According to HSE06 + transition-state theory with r2SCAN prefactors, hydrogen interstitial defect in a-In-Sn-O, In/Sn = 9/1 (N = 153 atoms, sample 4) (remark: a learned potential made the glass; the activation energy is too high, to judge by measurements on In-Ga-Zn oxides) has an activation energy of the defect's diffusivity at charge +1, 100 to 400 °C of 0.94 eV and an Arrhenius pre-exponential of the diffusivity as log10(D_0 in cm²/s), q = +1, T = 100–400 °C of -2.8.